Simulation summary

Crystal, System, Functional, Remark, Result
N2 molecule at an interstitial site in amorphous InGaZnO with an In:Ga:Zn ratio of 3:2:1, average over sites adjacent to voids, HISS, a learned potential made the glass; not checked against measurements; a lower hop is often missed; one hop doesn't show how mobile it is, lowest single-hop migration barrier of N2 in charge state 0 1.65 eV
"chlorine interstitial defect in a-Ga-Zn-O, Ga/Zn = 1/2", site mean, DD-PBE0, a learned potential made the glass; not checked against measurements; a lower hop is often missed; one hop doesn't show how mobile it is, "minimum Cl jump barrier, charge state -1 0.88 eV"
single H substituting for one O in amorphous In–Sn oxide of composition In:Sn = 5:1, site mean, DD-PBE0, a learned potential made the glass; not checked against measurements; in r2SCAN it would probably ionise first at some sites, "easiest single-hop barrier for conversion of metal-bound hydrogen to hydroxyl, charge state +1 1.19 eV"
"hydrogen interstitial defect in a-Ga-Zn-O, Ga/Zn = 1/1", "average of 6 sites, each surrounded by 1 Ga + 1 Zn", HSE06, a learned potential made the glass; not checked against measurements; in r2SCAN it would probably ionise first at some sites; a larger cell would probably lower r2SCAN's barrier at some sites, "easiest single-hop barrier for conversion of metal-bound hydrogen to hydroxyl, charge state -1 1.38 eV"
"V_O defect in amorphous Sn-Zn oxide, Sn/Zn = 1/2", site mean, HSE06, a learned potential made the glass; not checked against measurements, "lowest single-hop vacancy migration barrier, charge +2 0.51 eV"